Simulation summary

Q: What does GAM give for tetragonal Na₂H₄InO₄Br (space group P4/nmm, tetragonal)?
A: The formation energy is -1.26 eV per atom.

Q: What does MS-PBEl give for tetragonal CaFeCoC₂ (space group I-4m2, tetragonal)?
A: The formation energy is -0.01 eV per atom.

Task: estimate the DFT (LDA) result for hexagonal Ta₂IrAl₃ (space group P6₃/mmc, hexagonal) (remark: doubtful: it includes the strain energy of another functional's geometry).
Answer: formation energy -0.56 eV per atom

Task: estimate the DFT (PBEsol) result for LaRuIrAsP (space group C222).
Answer: formation energy -0.90 eV per atom

Q: What does DFT (PBEsol) give for Fe2As2TeSe (space group P-1)?
A: The formation energy is -0.34 eV per atom.

Q: What does MS-PBEl give for tetragonal ZrTiPd₂ (space group P4/mmm, tetragonal)?
A: The formation energy is -0.65 eV per atom.

Task: estimate the MACE-MPA-0+D3(BJ) (machine-learned potential) result for tetragonal BaIn₂O₄ (space group I4/mmm, tetragonal).
Answer: formation energy -1.95 eV per atom

Q: What does DFT (LDA) give for CoPd2Zn (space group P4mm)?
A: The formation energy is -0.13 eV per atom.

Task: estimate the MS-B86bl result for In2FeCo9N3 (space group P-3m1).
Answer: formation energy 0.04 eV per atom

Q: What does DFT (PBEsol) give for FeIrSe3 (space group Cmc21)?
A: The formation energy is -0.24 eV per atom.

Q: What does DFT (r2SCAN) give for Fe2Pt2Ni7 (space group C2/m) (remark: doubtful: it includes the strain energy of another functional's geometry)?
A: The formation energy is -0.09 eV per atom.

Q: What does hybrid DFT (HSE06) give for tetragonal Ba₂InBi₅ (space group I4mm, tetragonal)?
A: The formation energy is -0.51 eV per atom.

Q: What does DFT (r2SCAN) give for tetragonal Ta₂CrPd₉ (space group P4/mmm, tetragonal)?
A: The formation energy is -0.39 eV per atom.

Q: What does PET-OMat-S (machine-learned potential) give for trigonal InSnCu₂ (space group P-3m1, trigonal) (P-3m1 atomic arrangement with 75% mixed pairs)?
A: The formation energy is 0.00 eV per atom.

Task: estimate the DFT (PBEsol) result for tetragonal Ca₂ZrO₄ (space group I4/mmm, tetragonal).
Answer: formation energy -3.15 eV per atom

Task: estimate the DFT (PBEsol) result for W4Ni3 (space group P6/mmm).
Answer: formation energy 0.04 eV per atom

Task: estimate the PET-OMat-S (machine-learned potential) result for HgIrLi2 (space group I4/mmm).
Answer: formation energy -0.10 eV per atom

Q: What does hybrid DFT (HSE06) give for Ti5Mo (space group P-3m1)?
A: The formation energy is 0.10 eV per atom.

Task: estimate the MS-B86bl result for trigonal Ag₂Cu₄Ni₃Sn₃ (space group P3m1, trigonal) (remark: doubtful: it includes the strain energy of another functional's geometry).
Answer: formation energy -0.02 eV per atom

Q: What does MACE-MPA-0 (machine-learned potential) give for rhombohedral Cd₃HgS₂Se₂ (space group R-3m, rhombohedral)?
A: The formation energy is -0.38 eV per atom.

Task: estimate the hybrid DFT (HSE06) result for tetragonal Hf₅Se₄ (space group I4/m, tetragonal).
Answer: formation energy -1.05 eV per atom

Q: What does DFT (r2SCAN) give for rhombohedral V₂Mn₃CoSn₂ (space group R3m, rhombohedral)?
A: The formation energy is 0.11 eV per atom.

Q: What does MS1 give for monoclinic AlScGe₂O₇ (space group C2, monoclinic) (remark: doubtful: it includes the strain energy of another functional's geometry)?
A: The formation energy is -2.52 eV per atom.

Task: estimate the DFT (r2SCAN) result for orthorhombic Nb₃VPt₈ (space group Immm, orthorhombic).
Answer: formation energy -0.68 eV per atom

Q: What does DFT (LDA) give for orthorhombic Mg₂CdZnO₄ (space group Cmmm, orthorhombic)?
A: The formation energy is -2.40 eV per atom.

Q: What does DFT (r2SCAN) give for rhombohedral Pd₃Al₂Sn₃ (space group R-3m, rhombohedral)?
A: The formation energy is -0.18 eV per atom.

Q: What does r2SCAN+D3(BJ) give for rhombohedral Hf₂TaSe₆ (space group R-3, rhombohedral)?
A: The formation energy is -1.31 eV per atom.

Q: What does DFT (r2SCAN) give for Cu2HfTe3 (space group P21/m) (remark: doubtful: it includes the strain energy of another functional's geometry)?
A: The formation energy is -0.54 eV per atom.

Task: estimate the DFT (PBEsol) result for trigonal Be₃Zn₃Se₄Te₂ (space group P3m1, trigonal).
Answer: formation energy -0.55 eV per atom

Q: What does DFT (r2SCAN) give for AuAsS4 (space group C2/c)?
A: The formation energy is 0.00 eV per atom.

Task: estimate the DFT (PBEsol) result for monoclinic CuHgAlSe₃ (space group Cm, monoclinic).
Answer: formation energy -0.45 eV per atom

Q: What does DFT (LDA) give for monoclinic Al₄N₃P (space group Cm, monoclinic)?
A: The formation energy is -1.14 eV per atom.